Task: estimate the HSE06 ΔSCF on r2SCAN+rVV10 geometries result for a surface Ti atom (bonded to 5 O, and to N of the adsorbate; 1.6 Å below the adsorbate-free surface's top heavy atom) beside intact adsorbed aniline on hydroxylated (001) face of anatase-phase TiO$_2$ bearing 4.7 terminal OH groups per square nanometer (coverage 0.78 per nm²) (remark: the real surface's full reconstruction is left out; less sure, as electrons probably drifted into a level that the hole pulls down; less sure for a transition metal in a compound).
Answer: XPS chemical shift of Ti 2p3/2 from the substrate component -0.31 eV

Q: What does RPBE ΔSCF on r2SCAN+rVV10 geometries give for a surface Ti atom (bonded to 3 N, and to 2 F of the adsorbate; 1.0 Å above the adsorbate-free surface's top heavy atom) beside reacted ClF3 (split into ClF2 (on Ti) and F (on Ti)) on (111)-oriented TiN with one NH on every N site of the next growth layer (coverage 1.08 per nm²) (remark: its lab check passed, but had no case like this; an idealized termination; other products may be lower)?
A: The XPS chemical shift of Ti 2p3/2 from the substrate component is 1.25 eV.

Q: What does r2SCAN ΔSCF on r2SCAN+rVV10 geometries give for a Ti atom (bonded to 4 F, and to Mo of the surface) of intact adsorbed TiF4 on clean Mo(110) (coverage 0.89 per nm²) (remark: not checked against measurements; less sure for a transition metal in a compound)?
A: The shift in Ti 2p3/2 core ionisation energy (binding energy plus adsorbate-free surface work function) relative to titanium attached to 4 F in TiF$_4$ gas is -7.27 eV, the Ti 2p3/2 binding-energy shift excluding final-state relaxation, with the pre-adsorption surface work function added (reference: Ti bonded to 4 F in gas-phase TiF$_4$) is -1.97 eV and the final-state (FS) term of the Ti 2p3/2 CLS (ref. Ti bound to 4 F in TiF$_4$ gas, adsorbate-free surface WF added) is -5.30 eV.

Task: estimate the r2SCAN ΔSCF on r2SCAN+rVV10 geometries result for a surface Ti atom (bonded to H and 8 Si; 0.1 Å below the adsorbate-free surface's top heavy atom) beside reacted AlHMe2 (split into C2H6Al (on Si and Ti) and H (on Si and Ti)) on clean C54 TiSi$_2$(001) surface (coverage 0.64 per nm²) (remark: its lab check passed, but had no case like this; the thin slab distorts; the surface is metastable, as it has a lower form; other products may be lower).
Answer: XPS chemical shift of Ti 2p3/2 from the substrate component 0.34 eV, initial-state part of BE(Ti 2p3/2) − BE(substrate Ti 2p3/2) 0.67 eV and Ti 2p3/2 core-level shift from the substrate line (final-state part only) -0.33 eV